Computed values

Formula & Symmetry & Functional & Result \\
\hline
Ba$_3$CaGe$_2$O$_6$ & P$\bar{3}$m1, No. 164 & DFT (r2SCAN) & in-plane electron effective mass m*$_{ab}$ 0.80 m_e; effective electron mass in the c direction 3.0 m_e \\
BaAg$_2$OsBr$_8$ & P$\bar{1}$, No. 2 & r2SCAN+rVV10 & m$_e$* at 10° from [110] 5.2 m_e; m$_e$* at 6° from [1$\bar{1}$0] 8.6 m_e; m$_e$* at 4° from the ab-plane normal 31 m_e \\
KUOS$_2$ & P2$_1$/m, No. 11 & r2SCAN+rVV10 & electron effective mass along b 11 m_e \\
C$_6$H$_{14}$ClNO$_6$ & P2$_1$, No. 4 & r2SCAN+rVV10 & electron effective mass along b 8.3 m_e; electron mass parallel to the a-axis 12 m_e \\